At the r2SCAN+rVV10 level, PdCuIn4 (I422) (remark: doubtful: it includes the strain energy of another functional's geometry) shows an E_form of -0.24 eV atom⁻¹.
At the PBEsol level, PtSeO4 (I-4) shows an E_form of -0.40 eV atom⁻¹.
At the PBEsol level, KSeO4 (P-1) shows an E_form of -1.01 eV atom⁻¹.
At the r2SCAN level, HfPtGa (P-6m2) shows an E_form of -0.92 eV atom⁻¹.
At the HSE06 level, BaLa2Cu (P4mm) shows an E_form of 0.03 eV atom⁻¹.
At the r2SCAN level, Ga5In3P8 (P3m1) (remark: doubtful: two programs disagree under PBEsol) shows an E_form of -0.42 eV atom⁻¹.
According to rVV10, Hf3Se2 (I4/mmm) has an E_form of -0.87 eV atom⁻¹.
According to vdW-DF-cx, CoNi5 (Cmmm) (remark: doubtful: it includes the strain energy of another functional's geometry) has an E_form of 0.00 eV atom⁻¹.
At the PET-MAD-S 1.6 (machine-learned potential) level, Zn4SSeTe2 (Pmm2) shows an E_form of -0.40 eV atom⁻¹.
According to HSE06, HgMg4Se4Te (Imm2) has an E_form of -1.11 eV atom⁻¹.
At the PET-MAD-S 1.6 (machine-learned potential) level, KNaI2Cl4 (P-1) shows an E_form of -1.25 eV atom⁻¹.
According to r2SCAN, WTi4C5 (P-6m2) has an E_form of -0.30 eV atom⁻¹.
According to r2SCAN, NaCdSb (P63/mmc) has an E_form of -0.38 eV atom⁻¹.
According to PBEsol, Pb2Zn2Se3Te (Pm) has an E_form of -0.46 eV atom⁻¹.
At the RPA@r2SCAN level, CdAgRhH6 (F-43m) shows an E_form of 0.12 eV atom⁻¹.
According to PBEsol, SrLiBi (I41md) has an E_form of -0.76 eV atom⁻¹.
According to r2SCAN, WSi2C3 (P63mc) has an E_form of 0.05 eV atom⁻¹.
According to rSCAN, Cu3PS4 (P-43m) has an E_form of -0.35 eV atom⁻¹.
According to r2SCAN, ZnIn2SnO6 (R-3) has an E_form of -1.71 eV atom⁻¹.
According to PET-MAD-S 1.6 (machine-learned potential), InGa6P5As2 (R3m) has an E_form of -0.45 eV atom⁻¹.
According to HSE06+D3(BJ), Pt3S5O (R3) has an E_form of -0.47 eV atom⁻¹.
At the PBEsol+D3 level, Ba2SrIn4O9 (R32) shows an E_form of -2.19 eV atom⁻¹.
At the r2SCAN level, Ge5S2Se3 (R-3m) shows an E_form of -0.14 eV atom⁻¹.
According to PET-MAD-S 1.6 (machine-learned potential), La2Cu3Ge (Pmm2) has an E_form of -0.43 eV atom⁻¹.
At the SOGGA level, Cs3AgTe (P63/m) shows an E_form of -0.50 eV atom⁻¹.
According to PBEsol, KLi2SbSe3S (Cm) has an E_form of -0.81 eV atom⁻¹.
At the HSE06 level, AlInPSb (Cm) shows an E_form of -0.35 eV atom⁻¹.
At the r2SCAN level, Ca2Ag6AlGa3 (P-6m2) shows an E_form of -0.23 eV atom⁻¹.
At the PET-OMat-S (machine-learned potential) level, B5N4P (Imm2) shows an E_form of -0.78 eV atom⁻¹.
According to r2SCAN+SOC, Tl3VSe2S2 (Fmm2) has an E_form of -0.66 eV atom⁻¹.
According to SCAN, Al3BN3P (P3m1) (remark: doubtful: it includes the strain energy of another functional's geometry) has an E_form of -1.31 eV atom⁻¹.
At the r2SCAN level, GeMo3C3Sn (Amm2) shows an E_form of 0.52 eV atom⁻¹.